nitrogen incorporated in place of oxygen in a low-density amorphous InGaZnO4 network (mass density 5.53 g/cm³), charge 0, with N bonded to Zn at 1.84 Å, Ga at 1.93 Å, In at 2.18 Å by r2SCAN (remark: a learned potential made the glass) => Bader charge of that N -1.14 e